Computed values

| crystal | space group | case | functional | remark | result |
|---|---|---|---|---|---|
| ZnO | - | Cu-In pair (Cu_Zn–In_Zn), charge +1, spin 1/2, about C1 symmetry, nucleus: Cu with 4 O at 1.91 to 2.14 Å, part of the defect and with the most spin | PBEsol on HSE06 geometries | not checked against measurements | nuclear quadrupole coupling constant e²qQ/h of ⁶³Cu 79.3 MHz |
| quartz (SiO2) | P3221 | Ge-Cu pair (Ge_Si–Cu_i), charge +2, spin 1/2, about C1 symmetry, nucleus: Cu with 4 O at 1.88 to 2.24 Å, part of the defect and with the most spin | HSE06 | not checked against measurements | nuclear quadrupole coupling constant e²qQ/h of ⁶³Cu -80.4 MHz; EFG asymmetry parameter η 0.68 |
| m-HfO2 | - | Sr-Cu pair (Sr_Hf–Cu_i), charge +2, spin 1/2, about C1 symmetry, nucleus: Cu with 4 O at 1.81 to 1.83 Å and 2 Hf at 2.58 to 2.59 Å, part of the defect, 3.7 Å from the atom with the most spin | PBEsol on HSE06 geometries | not checked against measurements | nuclear quadrupole coupling constant e²qQ/h of ⁶³Cu 39.3 MHz |
| α-Al2O3 | R-3c | Ca on Al's site next to interstitial Cu, charge -1, spin 1/2, about C3 symmetry, nucleus: Cu with 6 O at 2.10 to 2.24 Å and 1 Al at 2.14 Å, part of the defect, 2.14 Å from the atom with the most spin | PBEsol on HSE06 geometries | not checked against measurements; this charge is never the stable one | nuclear quadrupole coupling constant e²qQ/h of ⁶³Cu -25.0 MHz |